Simulation summary

According to RPBE//rev-vdW-DF2, the elementary step NH3* ⟶ NH2* + H* on an Ir(211) surface precovered with hexafluoroacetylacetonate at 1.6 nm⁻² (1.82 nm² cell, hfac: hexafluoroacetylacetonate) (remark: not checked against measurements) has a ΔE_rxn (species adsorbed separately) of -0.23 eV.